Calculated properties

* InGa3P3As (#160): r2SCAN meta-GGA lowest optical phonon frequency at Γ (imaginary shown as negative) 46.17 cm^-1
* In2Al4AsSb5 (#156): DFT (PBEsol) lowest optical phonon frequency at Γ (imaginary shown as negative) 25.24 cm^-1